Simulation summary

Ti$_{4}$Si$_{3}$Ge in P2/m | GGA-PBE | unit cell dimension a 4.374 Å | unit cell dimension b 3.653 Å | cell length c 7.592 Å | ρ 4.785 g/cm³ | mean NN distance 2.620 Å | lattice parameter β (conventional cell) 94.67 °
Mg4ScNbO8 in I-4 | SevenNet-l3i5 (machine-learned potential) | enthalpy of formation -2.69 eV/atom